[PBEsol+D3(BJ)] Ba₄Zn₂PNAs₂ (space group #6): electron effective mass = 0.28 m_e
[r²SCAN] SrSn₂Te₃ (space group #164): electron effective mass = 0.19 m_e
[PBEsol] Sr₂Te₃Se₃ (space group #8) (remark: doubtful): electron effective mass = 0.26 m_e
[OFR2] Na₅LiO₆ (space group #155): electron effective mass = 0.60 m_e
[rVV10] ZrSn₂S₅Se (space group #8), two-dimensional (2D) nanosheet, 1 monolayer: electron effective mass = 0.74 m_e
[r²SCAN] Rb₂MgI₄ (space group #139): electron effective mass = 0.68 m_e
[r²SCAN+rVV10] Ca₂MnBr₆ (space group #12), two-dimensional (2D) nanosheet, 1 monolayer: electron effective mass = 1.40 m_e
[PBEsol] MgZnC2N4 (space group I212121): electron effective mass = 0.80 m_e
[HSEsol] MgPb₂Sn₂Se₅ (space group #44): electron effective mass = 0.18 m_e
[LAK] Hf2CN4 (space group P-3m1): electron effective mass = 0.91 m_e
[PBEsol] Ga₂Te₂Se (space group #9): electron effective mass = 0.24 m_e
[PBEsol] Ba₆SbAsCl₂Br₄ (space group #139): electron effective mass = 0.35 m_e
[optPBE-vdW] LuWN3 (space group C2/c): electron effective mass = 1.34 m_e
[HSE06+D3] CdI2-type silicon(IV) sulfide, two-dimensional (2D) nanosheet, 2 ML: electron effective mass = 0.26 m_e
[PBEsol+U] MgCu₂SiSe₃Te (space group #8): electron effective mass = 0.14 m_e
[MS0] Ca₄Pb₆As₆O₂₄BrCl (space group #147): electron effective mass = 0.98 m_e
[PBEsol] Cs₂Rb₄Au₆Sb₃As (space group #6): electron effective mass = 0.28 m_e
[PBEsol] MgHgZn₂SeS₃ (space group #8): electron effective mass = 0.13 m_e
[r²SCAN] NaHgSe (space group #12): electron effective mass = 0.36 m_e
[r²SCAN] Al₂PN (space group #8) (remark: doubtful): electron effective mass = 0.41 m_e
[rVV10] Hf₄PtS₁₀ (space group #12), two-dimensional (2D) nanosheet, 1 monolayer: electron effective mass = 0.72 m_e
[r²SCAN] CdN₆ (space group #5): electron effective mass = 0.75 m_e
[r²SCAN+D3(BJ)] In₂Al₃GaTe₅Se (space group #8): electron effective mass = 0.27 m_e
[PBEsol] MgLuAlO₄ (space group #160): electron effective mass = 0.37 m_e